{"formula": "adsorbate-free Pd(111)", "case": "surface Pd atom (bonded to H and 9 Pd, and to 2 B of the adsorbate; 0.1 Å above the adsorbate-free surface's top heavy atom) beside reacted B2H6 (split into B2H5 (on Pd) and H (on Pd)), adsorbate coverage of 0.95 per nm²", "xc": "RPBE ΔSCF on r2SCAN+rVV10 geometries", "remark": "its lab check passed, but had no case like this; other products may be lower", "Pd 3d5/2 core-level binding energy (CLBE, Fermi-level reference, aligned to one measured peak) [eV]": 336.10, "XPS chemical shift of Pd 3d5/2 from the substrate component [eV]": 1.02}